VNi (space group P4/mmm) by optB86b-vdW => Debye characteristic temperature from elastic data 495.4 K
Cu2ZnGeSe2Te2 (space group Fmm2) by PBEsol => Debye characteristic temperature from elastic data 241.6 K